r2SCAN molecular dynamics run on AlF3, recoiling F atom, α-AlF3 structure, bonded to 2 Al, 176-atom cell at 0 K, kicked about 3° off [10-10], 49° from pointing at a bonded neighbour, on a line that passes 0.3 Å from the F atom 5.0 Å ahead (remark: not checked against measurements; from the kinematics of one head-on collision with a free atom) finished: threshold Xe ion energy for any lasting displacement damage = 64.3 eV, threshold electron energy for any lasting knock-on damage = 205 keV